At the HSE06 level, Pd$_{i}$ in argutite (germanium(IV) oxide) (remark: a lower state may be missing; this method missed its lab check on levels) shows a ZPL of the conduction-band-to-defect transition (initial charge state +3) of 2.18 eV, a Franck-Condon shift d$_{FC}$ for capture of an electron by a center of charge +3 of 1.18 eV, a mean phonon energy of the q → q − 1 electron-capture transition with q = +3 of 73 meV, a lower bound on the electron–phonon coupling strength (Huang–Rhys S) for electron capture at defect charge +3 of 16.2, a classical NMP barrier (e⁻ capture, initial charge state +3) of 0.22 eV and a PL band maximum ħω_max for radiative capture of a CBM electron in charge state +3 of 1.01 eV.

According to r2SCAN with HSE06 band edges, Bi$_{Y}$ in YAl$_3$N$_4$ (space group Cm, No. 8) (chemically ordered alloy) has a ZPL of the conduction-band-to-defect transition (initial charge state +2) of 2.10 eV, a Franck-Condon shift d$_{FC}$ for capture of an electron by a center of charge +2 of 0.70 eV, a mean phonon energy of the q → q − 1 electron-capture transition with q = +2 of 80 meV, a lower bound on the electron–phonon coupling strength (Huang–Rhys S) for electron capture at defect charge +2 of 8.7, a classical NMP barrier (e⁻ capture, initial charge state +2) of 0.70 eV and a luminescence band width at 300 K for capture of an electron by the defect with charge +2 of 0.58 eV.

According to HSE06, Co$_{i}$ in ordered Hf$_{0.5}$Zr$_{0.5}$O$_2$ (space group P2$_1$, No. 4) (chemically ordered alloy) (remark: a lower state may be missing; this method missed its lab check on levels) has a ZPL of the conduction-band-to-defect transition (initial charge state +2) of 2.90 eV, a Franck-Condon shift d$_{FC}$ for capture of an electron by a center of charge +2 of 0.95 eV, a mean phonon energy of the q → q − 1 electron-capture transition with q = +2 of 63 meV, a lower bound on the electron–phonon coupling strength (Huang–Rhys S) for electron capture at defect charge +2 of 14.9, a classical NMP barrier (e⁻ capture, initial charge state +2) of 1.00 eV and a PL band maximum ħω_max for radiative capture of a CBM electron in charge state +2 of 1.95 eV.

According to DD-RSH-CAM, Pd$_{Ga}$ in cubic gallium(III) antimonide (remark: an unsure finite-size correction; may be too deep) has a zero-phonon transition energy for hole capture by the q = -2 defect of 0.66 eV, a lattice reorganization energy λ (h⁺ capture, initial q = -2) of 0.09 eV, an average phonon energy ⟨ħω⟩ for hole trapping at a defect of charge -2 of 19 meV, a lower bound on the electron–phonon coupling strength (Huang–Rhys S) for hole capture at defect charge -2 of 4.5, a classical energy barrier for hole capture by multiphonon emission at charge -2 of 0.93 eV and a free-to-bound emission peak (radiative hole capture, initial q = -2) of 0.57 eV.

At the DD-RSH-CAM level, Si$_{N}$ in Al$_7$BN$_8$ (space group Cm, No. 8) (ordered alloy, 2a site coordinated by 1 B and 3 Al at an average distance of 1.83 Å) (remark: this method missed its lab check on levels) shows a zero-phonon transition energy for hole capture by the q = -1 defect of 3.63 eV, a lattice reorganization energy λ (h⁺ capture, initial q = -1) of 0.67 eV, an average phonon energy ⟨ħω⟩ for hole trapping at a defect of charge -1 of 86 meV, a lower bound on the electron–phonon coupling strength (Huang–Rhys S) for hole capture at defect charge -1 of 7.8, a classical energy barrier for hole capture by multiphonon emission at charge -1 of 3.30 eV and a free-to-bound emission peak (radiative hole capture, initial q = -1) of 2.97 eV.

According to DD-RSH-CAM, Ru on Al's site in Ga7AlAs8 (space group F-43m) (an ordered alloy) has a ZPL of the conduction-band-to-defect transition (initial charge state +1) of 1.04 eV.

According to r2SCAN+rVV10 with HSE06 band edges, Zn$_{Ge}$ in ordered GeSe$_{0.75}$S$_{0.25}$ (space group P-1, No. 2) (ordered alloy, 2i site coordinated by 1 S and 2 Se, mean distance 2.53 Å) has a zero-phonon transition energy for hole capture by the q = -2 defect of 0.77 eV.

According to r2SCAN with HSE06 band edges, Cr on Pb's site in Pb2ZrTiO6 (space group R3m) (on the 3a site with 9 O neighbours at a mean 2.77 Å) (remark: a lower state may be missing; this method missed its lab check on levels) has a zero-phonon transition energy for hole capture by the q = 0 defect of 2.15 eV, a lattice reorganization energy λ (h⁺ capture, initial q = 0) of 1.28 eV, an average phonon energy ⟨ħω⟩ for hole trapping at a defect of charge 0 of 39 meV, a classical energy barrier for hole capture by multiphonon emission at charge 0 of 0.15 eV and an emission linewidth at 300 K for hole capture by the 0 charge state of 0.66 eV.

At the HSE06 level, Cr on Si's site in Si2CN4 (space group Aea2) (remark: this method missed its lab check on levels) shows a ZPL of the conduction-band-to-defect transition (initial charge state 0) of 3.18 eV, a Franck-Condon shift d$_{FC}$ for capture of an electron by a center of charge 0 of 1.20 eV, a mean phonon energy of the q → q − 1 electron-capture transition with q = 0 of 104 meV, a classical NMP barrier (e⁻ capture, initial charge state 0) of 0.81 eV, a PL band maximum ħω_max for radiative capture of a CBM electron in charge state 0 of 1.98 eV and a luminescence band width at 300 K for capture of an electron by the defect with charge 0 of 0.85 eV.

According to r2SCAN with HSE06 band edges, Co$_{Ga}$ in ordered Ga$_{0.25}$Al$_{0.75}$P (space group P-43m, No. 215) (chemically ordered alloy) (remark: this method missed its lab check on levels) has a ZPL of the conduction-band-to-defect transition (initial charge state 0) of 1.63 eV, a Franck-Condon shift d$_{FC}$ for capture of an electron by a center of charge 0 of 0.30 eV, a mean phonon energy of the q → q − 1 electron-capture transition with q = 0 of 40 meV, a lower bound on the electron–phonon coupling strength (Huang–Rhys S) for electron capture at defect charge 0 of 7.7, a classical NMP barrier (e⁻ capture, initial charge state 0) of 1.45 eV and a luminescence band width at 300 K for capture of an electron by the defect with charge 0 of 0.32 eV.

According to DD-RSH-CAM, Nb on Ga's site in Ga3AlP4 (space group P-43m) (an ordered alloy) has a ZPL of the conduction-band-to-defect transition (initial charge state +1) of 1.64 eV, a Franck-Condon shift d$_{FC}$ for capture of an electron by a center of charge +1 of 0.14 eV, a mean phonon energy of the q → q − 1 electron-capture transition with q = +1 of 41 meV, a lower bound on the electron–phonon coupling strength (Huang–Rhys S) for electron capture at defect charge +1 of 3.3, a classical NMP barrier (e⁻ capture, initial charge state +1) of 4.18 eV and a PL band maximum ħω_max for radiative capture of a CBM electron in charge state +1 of 1.50 eV.

At the DD-RSH-CAM level, Gd$_{Zn}$ in zinc-blende ZnTe (remark: this method missed its lab check on levels) shows a zero-phonon transition energy for hole capture by the q = 0 defect of 2.15 eV, a lattice reorganization energy λ (h⁺ capture, initial q = 0) of 0.33 eV, an average phonon energy ⟨ħω⟩ for hole trapping at a defect of charge 0 of 15 meV, a lower bound on the electron–phonon coupling strength (Huang–Rhys S) for hole capture at defect charge 0 of 22.6, a classical energy barrier for hole capture by multiphonon emission at charge 0 of 2.46 eV and a free-to-bound emission peak (radiative hole capture, initial q = 0) of 1.81 eV.

According to DD-RSH-CAM, K$_{Sc}$ in cubic scandium sesquioxide (space group Ia-3, No. 206) (Wyckoff 8a site, 6-fold coordinated by O, mean neighbour distance 2.12 Å) (remark: a charge may not be stable) has a ZPL of the conduction-band-to-defect transition (initial charge state -1) of 5.10 eV, a Franck-Condon shift d$_{FC}$ for capture of an electron by a center of charge -1 of 1.43 eV, a mean phonon energy of the q → q − 1 electron-capture transition with q = -1 of 60 meV, a lower bound on the electron–phonon coupling strength (Huang–Rhys S) for electron capture at defect charge -1 of 24.0, a classical NMP barrier (e⁻ capture, initial charge state -1) of 2.35 eV and a PL band maximum ħω_max for radiative capture of a CBM electron in charge state -1 of 3.67 eV.

At the DD-RSH-CAM level, Pd on Al's site in ScAl7N8 (space group Cm) (an ordered alloy, on the 2a site with 4 N neighbours at a mean 1.91 Å) shows a ZPL of the conduction-band-to-defect transition (initial charge state 0) of 3.43 eV, a Franck-Condon shift d$_{FC}$ for capture of an electron by a center of charge 0 of 0.61 eV, a mean phonon energy of the q → q − 1 electron-capture transition with q = 0 of 78 meV, a lower bound on the electron–phonon coupling strength (Huang–Rhys S) for electron capture at defect charge 0 of 7.8, a classical NMP barrier (e⁻ capture, initial charge state 0) of 3.26 eV and a PL band maximum ħω_max for radiative capture of a CBM electron in charge state 0 of 2.82 eV.

At the r2SCAN+rVV10 with HSE06 band edges level, Ga$_{Pb}$ in clausthalite (lead monoselenide) (remark: this method missed its lab check on levels) shows a ZPL of the conduction-band-to-defect transition (initial charge state 0) of 0.56 eV.

At the HSE06 level, Ti$_{i}$ in ordered In$_{0.5}$Al$_{0.5}$P (space group P-4m2, No. 115) (remark: a lower state may be missing; this method missed its lab check on levels) shows a ZPL of the conduction-band-to-defect transition (initial charge state +2) of 1.38 eV, a Franck-Condon shift d$_{FC}$ for capture of an electron by a center of charge +2 of 0.63 eV, a PL band maximum ħω_max for radiative capture of a CBM electron in charge state +2 of 0.75 eV and a luminescence band width at 300 K for capture of an electron by the defect with charge +2 of 0.43 eV.